{"formula": "amorphous InGaZnO4 generated with a cooling rate of 3 K/ps", "case": "O atom (bonded to 1 In and 2 Ga; 2.68 Å from the defect) at an O vacancy holding one H (charge +1; as H on metal; the missing O was bonded to 1 In, 1 Ga and 2 Zn; nearest metals Zn at 1.7 Å, Zn at 1.8 Å, Ga at 2.1 Å, In at 3.0 Å and Zn at 3.2 Å)", "xc": "LAK on r2SCAN geometries", "remark": "such values missed their lab check; a learned potential made the glass; includes a lasting rearrangement of the glass", "¹⁷O QCC (C_Q) [MHz]": 3.65}